DFT results

1. AlTi$_{3}$ (P6$_{3}$/mmc), lead dopant on a titanium site, 5.56% Pb: HSE06 hybrid DFT calculated gap between filled and empty levels 0.081 eV
2. Co$_{8}$ZrSc$_{3}$ (R3m), cadmium dopant on a scandium site (next to 12 Co, 1 Sc and 3 Zr), 1 in 9: HSE06 hybrid DFT (remark: doubtful) substitution energy -21.17 eV
3. orthorhombic perovskite NbKO$_{3}$, neutral niobium-on-potassium antisite, 30-atom cell: AM05 (remark: doubtful) net spin moment of the cell 0.337 μB, largest spin moment on one atom 0.258 μB
4. V$_{2}$Sr$_{3}$O$_{8}$ (R-3m), aluminum dopant on a vanadium site, 25% Al: r2SCAN meta-GGA (remark: doubtful: the cell's symmetry or starting geometry may have kept it from a lower structure) largest spin moment on one atom 0.452 μB
5. NaNb3O8 (Pmmn): HISS calculated widest gap near the Fermi level 5.026 eV, calculated gap between filled and empty levels 5.026 eV
6. Ta2Mn3Si (P63/mmc), (10-10) surface, 4.2 Å film: HSE06 hybrid DFT density of states within about 0.2 eV of the Fermi level 0.495 states/eV per atom, spin polarisation near the Fermi level 5.85 %, largest spin moment on one atom 3.930 μB
7. Sn$_{2}$Rh$_{6}$Ti$_{3}$Ge (Immm): DFT (PBEsol) energy of formation -0.79 eV per atom
8. Nb2MoNi (P4/mmm), (110) surface, 4.5 Å film: r2SCAN meta-GGA mean distance to the nearest neighbour 2.513 Å, distance between the film's outermost nuclei 2.198 Å, shortest distance between two atoms 2.492 Å
9. CoSbO4 (C2/c): TM net moment 0.33 μB per atom
10. Zn$_{3}$Pt(100) slab (I4/mmm), 9.5 Å film: r2SCAN+SOC work function 4.56 eV
11. SnS$_{2}$ (R-3m), manganese dopant on a tin site (site 2 of 2), 1 in 12: optB88-vdW+U net spin moment of the cell 3 μB, largest spin moment on one atom 3.755 μB
12. ordered Ga$_{0.75}$Al$_{0.25}$P$_{0.5}$As$_{0.5}$ (Cmm2), neutral gallium-on-arsenic antisite, 32-atom cell: DFT-LDA largest spin moment on one atom 0.009 μB
13. Y8Ge3PS4 (R-3m): r2SCAN meta-GGA density of states within about 0.4 eV of the Fermi level 0.185 states/eV per atom
14. RhZn2Ga (P63/mmc): DFT-LDA (remark: doubtful: it includes the strain energy of another functional's geometry) energy of formation -0.33 eV per atom
15. ordered Sr$_{0.5}$Ca$_{1.5}$IrAuIn$_{4}$ (Cm): r2SCAN meta-GGA energy of formation -0.60 eV per atom
16. Cr$_{2}$W$_{6}$V$_{3}$ (C2/m): r2SCAN meta-GGA density of states within about 0.4 eV of the Fermi level 0.519 states/eV per atom